compound  space group  system  method  result
Cs2SnI6  Fm-3m  biaxial ε∥ = +1%, (110) plane  PBE+D3  energy relative to the unstrained cell 0.648 meV/atom; mean in-plane stress, positive in tension 0.218 GPa
TiTa7Al2C6  P3m1  biaxial ε∥ = -0.5%, (0001) plane  PET-OMAD-S (machine-learned potential)  energy relative to the unstrained cell 0.786 meV/atom; mean in-plane stress, positive in tension -2.036 GPa
TaRu2Al  P4/mmm  uniaxially strained by +1.5% along [100], zero transverse strain  PET-OMAD-S (machine-learned potential)  energy relative to the unstrained cell 3.886 meV/atom; uniaxial stress, positive in tension 5.722 GPa
ordered Ge0.25Si0.75O2  P321  biaxial ε∥ = +1%, (0001) plane  MACE-MPA-0+D3(BJ) (machine-learned potential)  energy relative to the unstrained cell 0.701 meV/atom; mean in-plane stress, positive in tension 0.674 GPa
gamma-CuBr  F-43m  +1% uniaxial strain parallel to [111]  PBE+D3(BJ)  energy relative to the unstrained cell 0.257 meV/atom; uniaxial stress, positive in tension 0.356 GPa
CuAlTe2  I-42d  +1.2% uniaxial strain parallel to [110]  DFT-PBE  energy relative to the unstrained cell 0.781 meV/atom; uniaxial stress, positive in tension 0.766 GPa
ordered Na0.5Li0.5Cl  P4/mmm  -4.5% (001) biaxial strain, out-of-plane dimension fixed  WC  energy relative to the unstrained cell 22.23 meV/atom; mean in-plane stress, positive in tension -4.562 GPa
MnFeNi  Cm  uniaxially strained by +1.5% along [010], zero transverse strain  MEAM (force field)  energy relative to the unstrained cell 2.045 meV/atom; uniaxial stress, positive in tension 3.637 GPa